Computed values

At the transition-state theory on r2SCAN+rVV10 (no better than guessing on published processes) level, the initial uptake of MoCl5 after the inhibitor 3-hexyne (100 Pa; a full layer wherever it stays) on bare Mo(110) vs. amorphous Si<sub>3</sub>N<sub>4</sub>, NH<sub>2</sub> and NH densities 4.3 and 4.3 nm⁻² (P<sub>prec</sub> = 10 Pa) (remark: this method missed its lab check on sticking probabilities; first steps on ideal surfaces, not a film's selectivity; one patch of a glass that a learned potential made; the slab has a lower form; this approach missed its lab check on selectivity; uptake on Mo(110) is rough; uptake on Si3N4 may be too high) shows a base-10 logarithm of the uptake rate on Mo(110) relative to Si<sub>3</sub>N<sub>4</sub> at 250 °C of 0.0.